{"formula": "titanium aluminide", "sg": "P4/mmm, no. 123", "case": "interstitial helium atom (Heᵢ), alternative low-energy configuration, He coordinated to 2 Ti and 2 Al, 1.57 Å from the closest Ti site of the defect-free lattice", "xc": "r²SCAN", "remark": "run without spin, though r2SCAN would give the crystal moments", "ħω_min of the three He normal modes (frozen host) [meV]": 54, "He LVM energy (middle of 3 modes, fixed host) [meV]": 69, "vibrational quantum hν of He in a rigid host (stiffest of three modes) [meV]": 98}